DFT results

| formula | case | method | remark | result |
|---|---|---|---|---|
| clean W(110) | ordered monolayer of the carboxylic acid C13H26O2 (R-COOH → RCOO* + ½ H2, R = dodecyl), 3.54 molecules per nm², 1 per cell | optB88-vdW on rev-vdW-DF2 geometries | not checked against measurements; a carboxylate has bent over, and binds through its carbon too; a packing with broken molecules is lower, so the layer may not last | average reaction energy per adsorbate (uncoated surface and gas as reference, negative = favourable) -3.63 eV |
| clean Ag(111) | ordered monolayer of the phosphonic acid C8H19O3P (R-PO(OH)2 → RPO3H* + ½ H2, R = octyl), 3.97 molecules per nm², 2 per cell | optB88-vdW on rev-vdW-DF2 geometries | not checked against measurements | average reaction energy per adsorbate (uncoated surface and gas as reference, negative = favourable) -2.12 eV |
| clean TiO₂ anatase (101) | ordered monolayer of the phosphonic acid C8H19O3P (R-PO(OH)2 → RPO3H* + H*, R = octyl, H* on a surface anion), 3.45 molecules per nm², 2 per cell | rev-vdW-DF2 | not checked against measurements | average reaction energy per adsorbate (uncoated surface and gas as reference, negative = favourable) -2.73 eV; reaction energy per unit area relative to the uncoated surface and gas-phase molecules (negative = favorable) -9.4 eV/nm² |
| bare Cu(111) | ordered monolayer of the thiol C7H8S (R-SH → RS* + ½ H2, R = benzyl), 5.21 molecules per nm², 2 per cell | rev-vdW-DF2 | not checked against measurements; without the metal adatoms that real thiolates bind | average reaction energy per adsorbate (uncoated surface and gas as reference, negative = favourable) -1.26 eV; reaction energy per unit area relative to the uncoated surface and gas-phase molecules (negative = favorable) -6.6 eV/nm² |
| hydroxylated α-Al₂O₃(0001) (15.3 bridging OH/nm²) | ordered monolayer of the aminosilane C12H29NSi (O-H* + R-SiMe2(NMe2) → O-SiMe2R* + HNMe2, R = octyl), 2.56 molecules per nm², 2 per cell | rev-vdW-DF2 | not checked against measurements | average reaction energy per adsorbate (uncoated surface and gas as reference, negative = favourable) -0.77 eV; reaction energy per unit area relative to the uncoated surface and gas-phase molecules (negative = favorable) -2.0 eV/nm² |
| bare Ru(0001) | ordered monolayer of the alcohol C12H26O (R-OH → RO* + ½ H2, R = dodecyl), 5.29 molecules per nm², 1 per cell | BEEF-vdW on rev-vdW-DF2 geometries | not checked against measurements | average reaction energy per adsorbate (uncoated surface and gas as reference, negative = favourable) -1.28 eV; substrate work function before coating 5.23 eV |
| HfO₂(1̄11) (monoclinic, clean surface) | ordered monolayer of the thiol C4H10S (R-SH → RS* + H*, R = butyl, H* on a surface anion), 2.29 molecules per nm², 1 per cell | r2SCAN+rVV10 on rev-vdW-DF2 geometries | not checked against measurements | average reaction energy per adsorbate (uncoated surface and gas as reference, negative = favourable) -2.06 eV |
| (0001) face of α-quartz (SiO₂) carrying 9.7 geminal silanol groups per square nanometre | ordered monolayer of the silanetriol C4H12O3Si (O-H* + R-Si(OH)3 → O-Si(OH)2R* + H2O, R = butyl), 3.25 molecules per nm², 2 per cell | optB88-vdW on rev-vdW-DF2 geometries | not checked against measurements; the silanes aren't cross-linked; includes a rearrangement of the surface | average reaction energy per adsorbate (uncoated surface and gas as reference, negative = favourable) -0.90 eV |